Crystal & Functional & Remark & log₁₀(compensating charge density/cm⁻³) \\
\hline
WS$_2$:Nb (N_Nb = 10^20.64 cm⁻³, T$_{growth}$ = 1100 °C, anion share = 0.7) & VASP (PBEsol with hybrid band edges) & an upper limit & 12 \\
WSe$_2$:Ta (N_Ta = 10^20.7 cm⁻³, T$_{growth}$ = 400 °C, anion share = 0.55) & our DFT code (r²SCAN) & an upper limit & 12 \\